At the PBE+D4 level, the (110) surface plane of Li₃Ag (Fm3̄m, #225) (9.1 Å thick) (remark: doubtful: it includes the strain energy of another functional's geometry) shows a specific surface energy of 0.68 J/m^2.
According to LDA, the (0001) surface plane of C40 niobium disilicide (6.6 Å thick) (remark: doubtful: it includes the strain energy of another functional's geometry) has a specific surface energy of 2.58 J/m^2.
According to LDA, the (100) surface plane of Mn₂Fe₃ (C2/m, #12) (10.4 Å thick) (remark: doubtful) has a specific surface energy of 3.78 J/m^2.
At the r2SCAN level, the (112̄0) surface plane of Pb₃SSeTe (P3m1, #156) (4.3 Å thick) (remark: doubtful: it includes the strain energy of another functional's geometry) shows a specific surface energy of 0.20 J/m^2.